Computed values

*SiClN(CH$_3$)$_2$ → *N(CH$_3$)$_2$ + *SiCl on the Si-terminated (110) facet of Mo$_5$Si$_3$ | optB88-vdW//rev-vdW-DF2 (remark: the same calculation in rev-vdW-DF2 missed its lab check) | activation energy from the adsorbed reactant: 0.95 eV
amorphous oxide of Ga and Zn in the atomic ratio 1:5, Ga atom (bonded to 4 O; 3.29 Å from the defect) at an O vacancy holding two H (charge 0; as two H on metals; the missing O was bonded to 4 Zn; nearest metals Zn at 2.0 Å, Zn at 2.1 Å, Zn at 2.4 Å, Zn at 2.8 Å and Zn at 2.9 Å) | r2SCAN (remark: such values missed their lab check; a learned potential made the glass; includes a lasting rearrangement of the glass) | ⁷¹Ga C_Q: -17.6 MHz | quadrupole asymmetry parameter η: 0.88
Si monomer on Ir(100) | transition-state theory on RPBE with r2SCAN+rVV10's prefactor (remark: the same calculation in r2SCAN+rVV10 missed its lab check on barriers) | jump rate per path along the easiest diffusion direction at 25 °C: 1.2e-07 s⁻¹ | jump rate per path along the easiest diffusion direction at 100 °C: 0.0012 s⁻¹ | jump rate per path along the easiest diffusion direction at 250 °C: 42 s⁻¹ | jump rate per path along the easiest diffusion direction at 400 °C: 14000 s⁻¹
cleavage of the Y-O bond in Y(OH)$_2$(H$_2$O)-OSi(OH)$_3$ (a model cluster for Y silicate) by aqueous H$_3$PO$_4$, plus 3 explicit H2O, etchant conc. 1 M, route beginning with attachment of the incoming group to the metal | r2SCAN-D4/SMD//B3LYP-D4 (remark: this method missed its lab check; includes the metal's uptake of water; the metal may hold too few waters; forms with a further bridge, which can be much lower, were left out) | ΔG$_{PC}$ relative to isolated reactants (T = 25 °C): -129.4 kJ mol⁻¹